Calculated properties

* single gas-phase pair of neutral Fe and Nb atoms, lowest-energy state found, separate α and β spatial orbitals: scalar-relativistic Hartree-Fock (remark: unlike r2SCAN's) excess of α over β electrons at an interatomic distance of 0.5 Å 3
* single gas-phase pair of neutral Ne and Zr atoms, lowest-energy state found, separate α and β spatial orbitals: scalar-relativistic LDA (remark: unlike r2SCAN's) excess of α over β electrons at an interatomic distance of 1.1 Å 2, excess of α over β electrons at an interatomic distance of 1.2 Å 2, excess of α over β electrons at an interatomic distance of 1.3 Å 2, excess of α over β electrons at an interatomic distance of 1.4 Å 2, excess of α over β electrons at an interatomic distance of 1.5 Å 2, excess of α over β electrons at an interatomic distance of 2 Å 2
* single gas-phase pair of neutral H and Xe atoms, lowest-energy state found, separate α and β spatial orbitals: scalar-relativistic r²SCAN excess of α over β electrons at an interatomic distance of 0.6 Å 1, excess of α over β electrons at an interatomic distance of 0.7 Å 1, excess of α over β electrons at an interatomic distance of 0.8 Å 1, excess of α over β electrons at an interatomic distance of 0.9 Å 1, excess of α over β electrons at an interatomic distance of 1 Å 1, excess of α over β electrons at an interatomic distance of 1.1 Å 1
* an isolated pair of neutral Y and Cd atoms, lowest electronic state found, spin-unrestricted: scalar-relativistic r²SCAN (remark: spin-contaminated, so the true ground state's may differ) excess of α over β electrons at an interatomic distance of 2.8 Å 1, excess of α over β electrons at an interatomic distance of 3 Å 1